r²SCAN on r²SCAN+rVV10 geometries gives a W atom (in C5O5W; bonded to 5 C, and to 3 Ru of the surface) of reacted W(CO)6 (split into C5O5W (on Ru) and CO (on Ru)) on uncovered (0001) face of ruthenium (coverage 0.99 per nm²) (remark: other products may be lower) a ground-state Bader charge of W of 1.42 e, a final-state Bader charge of W, including the core-hole charge of 1.03 e and a Bader electron gain ΔN of the adsorbate in response to core ionization (overestimates the transferred charge) of 1.04.
PBEsol gives O vacancy (V_O) in an MIM stack of amorphous SiO2 with TiN(001) electrodes, 1.7 more O atoms/nm² (1.9 Å from the electrode's outer plane at interface 2, at a site bonded to 1 Si + 1 Ti, 8.6×10¹³ per cm²) (remark: one site in one model; only its sign was checked against measurements) a Δφbn (positive if EWF rises) of 0.22 eV.
PBEsol predicts that polar orthorhombic (Pca21) ZrO2 with Ga on 3.12% of the cation sites and Nb on 3.12% of the cation sites (stress-free, one quasi-random Zr30GaNbO64 cell) (remark: not checked against measurements) has an average ion-clamped dielectric constant ε∞ of 5.55.
ωB97M-V/SMD//B3LYP-D4 predicts that the Ge-S scission intermediate (GeS2 model cluster: GeH2(OH)-SGeH3, etchant: HF, solvent: water) (3 further explicit waters, etchant at 1 mol/L, associative path; at this point: adduct) has a Ge-S WBO (bond to leaving group) of 0.70, an intrinsic atomic orbital partial charge on the central germanium atom of 0.99 e, an IAO-derived partial atomic charge on the S being displaced of -0.61 e and a Wiberg bond order (WBO) of the new germanium–fluorine bond of 0.33.
harmonic transition-state theory on optB88-vdW//rev-vdW-DF2 predicts that the reaction Ta((CH3)3CN)(N(CH3)2)(NH)* → Ta((CH3)3CN)(N(CH3)2)* + NH* on N-terminated ε-TaN(10-11) (remark: the same calculation in rev-vdW-DF2 missed its lab check on barriers) has a log10 of the forward rate constant in s⁻¹ at 200 °C of 1.6, a log10 of the forward rate constant in s⁻¹ at 300 °C of 3.5, a log10 of the forward rate constant in s⁻¹ at 400 °C of 4.9 and a log10 of the reverse rate constant in s⁻¹ at 300 °C, per site at unit coverages of 4.9.
r²SCAN-D4/SMD//B3LYP-D4 with 12 explicit outer waters predicts that the reduction half-cell [Sn(OH)3(H2O)3]⁺ + 2 e⁻ ⇌ [Sn(OH)3]⁻ + 3 H2O (aqueous) (remark: the method's mean absolute error on like measurements is 0.30 V; a structure keeps a stray imaginary mode) has a standard half-cell reduction potential versus SHE of -0.23 V.
HSE06-D3(BJ)//r²SCAN+rVV10 predicts that the reaction Ru(tmm)(CO)3 → C7H5O3Ru* + H* (by C-H scission, and then H2O leaves to the gas, taking the surface's OH with it; Ru(tmm)(CO)3 = tricarbonyl(trimethylenemethane)ruthenium) on native cobalt oxide, modelled as wurtzite CoO(0001) with 5.7 bridging OH/nm² (1.40 nm² cell) (remark: not checked against measurements) has an adsorbed-product state energy with respect to the isolated reactants (with annealing of the surface) of -0.21 eV, a reaction energy including product desorption, relative to the separated reactants, with the surface annealed of 1.16 eV and an energy cost of desorbing the volatile by-product of 1.38 eV.
r2SCAN gives chlorine substituting for oxygen in amorphous indium gallium oxide with In:Ga = 3:1 (at an O site originally bonded to Ga at 1.84 Å, Ga at 1.88 Å, In at 2.18 Å) (remark: a learned potential made the glass; not checked against measurements; one site in one model) an energy change on filling the oxygen vacancy from ½Cl2 (charge 0 before and +1 after, Fermi level at the conduction band edge, negative if favourable) of -2.09 eV and an energy change on filling the oxygen vacancy from ½Cl2 (charge +2 before and +1 after, Fermi level at the conduction band edge, negative if favourable) of -1.68 eV.
HSE06 on r²SCAN+rVV10 geometries predicts that a freestanding HfO2 membrane with (100) faces and 6 cation layers, derived from the antipolar orthorhombic Pbca polymorph (indexed on a 10.0 × 5.2 × 5.0 Å cell, at +3% biaxial strain, bare) (remark: not checked against measurements; it may have no barrier to the lower form; only metastable; the k-mesh can miss a band edge) has an electron affinity from the bulk CBM, averaged over both surfaces of 3.01 eV.
PBE0-D3(BJ)/SMD//B3LYP-D4 gives the aqueous cleavage of the Si-O bond of Si(OSiH3)2(OCH3)-OSiH3 (a cluster model of SiO2) by HF2⁻ (3 further explicit waters, etchant at 1 mol/L, associative path) (remark: this method missed its lab check) a ΔGRC relative to isolated reactants (T = 25 °C) of 29.0 kJ mol⁻¹, an activation free energy from the separated reactants to the first transition state (Si–F bond formation) at 25 °C of 63.4 kJ mol⁻¹, a G_rel of the intermediate (adduct, 25 °C, separated reactants as reference) of 38.4 kJ mol⁻¹, a ΔG_TS2 (Si-O breaking + H transfer, T = 25 °C, relative to the free reactants) of 69.9 kJ mol⁻¹ and a Gibbs free energy of the product complex relative to the separated reactants at 25 °C of 24.5 kJ mol⁻¹.
rev-vdW-DF2//r²SCAN+rVV10 predicts that MoCl5 adsorbed on a full inhibitor layer of bis(dimethylamino)dimethylsilane (bound by SiMe2(NMe2)2 + H* → SiC4H12N* + C2H7N; 2.3 per nm²) on hydroxylated monoclinic ZrO2(-111), with 4.5 bridging OH per nm² (1.33 nm² cell) (remark: not checked against measurements; the reference layer relaxed to a lower form) has an energy change on adsorption of the intact molecule (negative if bound) of -0.39 eV.
r²SCAN+rVV10//rev-vdW-DF2 predicts that the elementary step Co(CO)2(NO)* → Co(CO)(NO)* + CO* on CoAl(110) with mixed Al/Co termination (remark: this method puts whole depositions too far uphill; the energy of spin polarization is rev-vdW-DF2's; the slab's lower magnetic state isn't used) has a reaction energy for separately adsorbed reactants and products of -0.52 eV.
r2SCAN predicts that the coincidence interface of Si-terminated NiSi2(111) with O-terminated α-quartz SiO2(0001) (matched at 7:4 surface cells, rotated by 19.1°, SiO2 strained by 2.4% and 2.4%) (remark: this method missed its lab check; an idealized interface; a lower structure may exist; the partner has distorted; the bare oxygen-rich face may have a lower form) has a work of adhesion of 4.92 J m⁻² and a work of separation, with each side retaining its own interfacial atoms of 5.64 J m⁻².
harmonic transition-state theory on rev-vdW-DF2 gives decomposition of adsorbed Ir(CO)4 to adsorbed Ir(CO)3 and adsorbed CO on the Ir(111) surface (remark: this method missed its lab check on barriers; a ligand is bound by another atom than usual) a log10 of the forward rate constant in s⁻¹ at 200 °C of 12.2, a log10 of the forward rate constant in s⁻¹ at 300 °C of 12.4 and a log10 of the forward rate constant in s⁻¹ at 400 °C of 12.5.
ωB97X-D3(BJ) gives the post-reaction complex of the ligand exchange Si(CH3)4 + BH3 → SiH(CH3)3 + BH2CH3 in the gas phase (singlet) a r_B–C (bond formed during the reaction) of 1.60 Å and a B-C Mayer bond order (bond formed by the reaction) of 1.15.
LDA on r²SCAN+rVV10 geometries gives wurtzite AlN with a nitrogen vacancy at a 180° domain wall on the (10-10) plane (the zigzag inversion boundary IDB*, charge +1, one defect per 185 Å² of wall, wall moving held flat) (remark: not checked against measurements) an activation energy for motion of an equal area of pristine domain wall of 5.791 eV.
PBEsol predicts that w-GaN:B with B at 16.7% of cation sites ((0001) film at -1% biaxial strain, one quasi-random Ga40B8N48 cell) (remark: not checked against measurements) has a static relative permittivity εr normal to c at constant strain of 9.99 and a static dielectric constant along c at fixed strain of 12.27.
DD-r²SCAN gives a silicon vacancy in 3C-SiC (in its lowest form at each charge) (remark: the spin is unsure; not checked against measurements) an acceptor ionization energy (0/-1) of 1.58 eV, a pressure derivative of the (0/-1) level position above the valence-band maximum of -7 meV/GPa and a pressure coefficient of EC − ε(0/-1) of 5 meV/GPa.
HSE06 on r²SCAN geometries predicts that a Ga atom (neighbours O at 1.83, 1.85, 1.88 and 1.93 Å; nearest metal Zn at 3.10 Å; 2.61 Å from the defect) at interstitial H (charge 0; as H on metal; nearest metals Zn at 1.7 Å, Zn at 1.8 Å, Ga at 2.6 Å, Ga at 3.3 Å and Zn at 3.3 Å) in low-density non-crystalline InGaZnO4 (mass density 5.53 g/cm³) (remark: a learned potential made the glass; this method's Ga and In couplings were 30 to 70% too small in two measured radicals; the isotropic part lacks core polarization; this form is never the stable one in HSE06) has an A_iso(⁶⁹Ga) of -23.0 MHz, a ⁶⁹Ga principal hyperfine coupling (smallest in magnitude) of -21.9 MHz, an intermediate-magnitude ⁶⁹Ga A-tensor principal component of -23.2 MHz and a largest-magnitude principal value of the ⁶⁹Ga hyperfine tensor of -24.0 MHz.
r²SCAN+rVV10 gives Mo2 supported on Si(100)-2×1 saturated with NH2 and H (one of each per dimer, all NH2 on the same side of the row) (lowest form found, including any reaction with the surface) (remark: this method missed its lab check; may include a change of the surface itself; an atom lies within the surface; includes the cost of raising sunken adatoms to the surface; it reacts with the surface, and a lower structure may well be missing) an energy gain per atom on clustering of isolated adatoms (positive if clustering is favorable) of 0.49 eV.
PBEsol on r²SCAN+rVV10 geometries gives the ZrB2/o-Hf0.5Zr0.5O2/ZrB2 stack in short circuit ((001)-oriented Pca2_1 film, B-terminated (0001) electrodes) (8 cation planes thick, ordered alloy, AlB2-type ZrB2 strained to fit the film, abrupt single-domain model, polarization counted from cubic fluorite) (remark: not checked against measurements) a through-thickness electric field in the film (positive along P, negative against it) of 2.0 MV/cm.
transition-state theory on r²SCAN+rVV10 predicts that the reaction O-H* + Ru(PhEt)(Et-chd) → O-Ru(PhEt)(Et-chd·H)* (Ru(PhEt)(Et-chd) = (1-ethyl-1,4-cyclohexadiene)(ethylbenzene)ruthenium) at a full inhibitor layer of bis(dimethylamino)dimethylsilane (bound by SiMe2(NMe2)2 + H* → SiC4H12N* + C2H7N; 2.1 per nm²) on a-SiO2 (4.1 OH/nm²) (1.45 nm² cell, gas at 10 Pa) (remark: not checked against measurements; a structure isn't fully relaxed; from a constrained structure, not a true saddle; includes a rearrangement of the surface; one patch of a glass that a learned potential made; the final products' energy is unknown; the slab has a lower form; with estimated vibrations) has a base-10 logarithm of the per-site net rate in s⁻¹ at 150 °C, assuming no competing reactions of -39.6, a base-10 logarithm of the per-site net rate in s⁻¹ at 250 °C, assuming no competing reactions of -32.4 and a base-10 logarithm of the per-site net rate in s⁻¹ at 350 °C, assuming no competing reactions of -27.6.
r²SCAN+rVV10 gives the reaction Si-N + H2 → Si-H + H-N of one molecule with one Si-N bond in amorphous SiOCN with 11% H (modelled as Si40O40N18C10H14) (at one 1.77 Å bond picked as typical, with the attacked Si bonded to 1 O, 2 N and 1 C, and the leaving N to 3 Si at angles of 107° and 122° to the bond, in the product) (remark: the glass is a bond-switching model; the attacked bond doesn't fully break) a Bader charge on Si at the site of attack of 2.99 e, a net Bader charge on the departing N of -1.99 e, a partial charge (Bader) on the attacking H of the molecule of -0.70 e and a partial charge (Bader) on the transferred H of 0.45 e.
LC-ωPBE-D3(BJ)/SMD//B3LYP-D4 predicts that the aqueous-phase reaction of F⁻ with Si(OH)3-SiH3 (Si cluster model) that breaks the Si-Si bond (2 further explicit waters, etchant at 1 mol/L, associative path) (remark: this method missed its lab check) has a ΔGRC relative to isolated reactants (T = 25 °C) of 4.4 kJ mol⁻¹, an activation free energy from the separated reactants to the first transition state (Si–F bond formation) at 25 °C of 34.4 kJ mol⁻¹, a Gibbs free energy at 25 °C of adduct intermediate Int1 referenced to the infinitely separated reactants of 19.9 kJ mol⁻¹, a Gibbs free energy of TS2 (Si–Si bond cleavage) relative to the separated reactants at 25 °C of 59.2 kJ mol⁻¹, a relative free energy of the bond-cleaved second intermediate bearing a new group on its center (25 °C, sum of isolated reactants set to zero) of 32.6 kJ mol⁻¹ and a G_rel of the 3rd TS (H transfer, T = 25 °C, zero at separated reactants) of 30.4 kJ mol⁻¹.
ωB97M-V/SMD//B3LYP-D4 gives the second intermediate in the aqueous cleavage of the Sn-O bond of Sn(CH3)(OH)2-OSn(OH)2CH3 (a cluster model of a tin-oxo resist) by HF (3 further explicit waters, etchant at 1 mol/L, a path on which the metal first binds the new group; at this point: with the bond whole and a new group other than water on the metal) a Sn-O WBO (bond to leaving group) of 0.35, an intrinsic atomic orbital partial charge on the central tin atom of 1.90 e, an IAO-derived partial atomic charge on the O being displaced of -0.87 e and a Wiberg bond order (WBO) of the new tin–fluorine bond of 0.43.
detailed balance with unit sticking on rev-vdW-DF2 predicts that cyclo[C(CCH2)CHCHCHCH](ads) on IrAl(110), Al/Ir-terminated (remark: this method missed its lab check on binding energies) has a log10(k_des/s⁻¹) at 200 °C of -12.2, a log10(k_des/s⁻¹) at 300 °C of -6.6 and a log10(k_des/s⁻¹) at 400 °C of -2.7.
HSE06 predicts that a phosphorus dopant on a germanium site next to a silicon vacancy in zinc-blende Si0.5Ge0.5 [F-43m, no. 216] (an ordered alloy, charge -1, spin 1, about C3v symmetry, nucleus: Si with 4 Ge at 2.40 to 2.41 Å, 6.23 Å from the atom with the most spin, mean of 6 alike) (remark: the ground state is unsure; the isotropic part lacks core polarization) has an eigenvalue of A(²⁹Si) closest to zero of -3.98 MHz, a ²⁹Si hyperfine parameter A2 (principal values ordered by magnitude) of -4.12 MHz and a silicon-29 hyperfine interaction along the principal axis of strongest coupling of -7.44 MHz.
PBEsol ΔSCF on HSE06 geometries predicts that an O atom (bonded to 2 Hf at 1.91 to 1.97 Å with an angle of 144°; 2.3 Å into the amorphous HfO2 from the SiO2/HfO2 interface nearest the channel's upper face) in a stack of La-doped HfO2/SiO2 on Si(001) (remark: atoms' shifts narrowly missed their lab check; one small model of the interface; includes this model's interface dipole) has an O 1s binding energy shift with respect to the average peak position within the amorphous SiO2 on the upper surface of the channel of -2.64 eV, a ΔE_init(O 1s) relative to the mean binding energy inside the a-SiO2 on the channel's upper face of -1.37 eV and a total minus initial-state O 1s core-level shift, both relative to the mean line inside the amorphous SiO2 on the channel's upper face of -1.27 eV.
HSE06 on r²SCAN+rVV10 geometries gives Ruddlesden-Popper Ca3Sn2O7 (stress-free) (remark: not checked against measurements) an energy relative to 2 perovskite CaSnO3 + 1 rock-salt CaO of 50.0 meV per formula unit.
HSE06-D3(BJ) on r²SCAN+rVV10 geometries predicts that the HfS2/HfS2 bilayer in AbC CbA registry with the top layer rotated in plane by 180° (at -2% biaxial strain, sites lettered from the bottom, anions in capitals) (remark: not checked against measurements; sensitive to the layer spacing, which this method didn't relax) has a relative stacking energy (AbC AcB set to zero) of 94.99 meV per unit cell.
HSE06 on r²SCAN geometries gives an In atom (bonded to 5 O; 3.50 Å from the defect) at interstitial H (charge -1; as a hydroxyl; nearest metals Zn at 2.3 Å, Ga at 2.5 Å, Zn at 2.6 Å, In at 2.8 Å and Zn at 2.9 Å) in amorphous In-Ga-Zn-O (In:Ga:Zn = 4:2:3) (remark: such values missed their lab check, which had only other elements; a learned potential made the glass; it may ionize in a larger cell; metals trap two of the electrons, and in HSE06 such forms are almost never as stable as charge +1; includes a lasting rearrangement of the glass) a ¹¹⁵In NQCC (C_Q) of -204 MHz.
r²SCAN+rVV10 gives the band of the antisymmetric Ge-H stretch of GeH2 bonded to two Ge (2 modes per cell) at the reacting site before the step H* + H* → H2(g) (with both atoms from the first of two neighbouring top atoms that aren't dimerised (GeH-H and GeH-H); each site atom also has an outer H) on H/Ge(001)-(2×1) (2.6 nm² cell) a position of the band's lowest-lying mode in the harmonic approximation of 2097 1/cm, an upper end of the band's harmonic frequency range of 2111 1/cm, a harmonic vibrational frequency for an electric field normal to the surface of 2111 1/cm and a harmonic wavenumber for an electric field parallel to the surface of 2097 1/cm.